Computed values

HSE06 predicts that Sc3Al5Ir4Co2Ni2 (space group #6) (remark: doubtful: it includes the strain energy of another functional's geometry) has an enthalpy of mixing ΔH_mix from the R-3m end members Sc4Ir2CoNi and Al4Ir2CoNi of -113.2 meV/atom.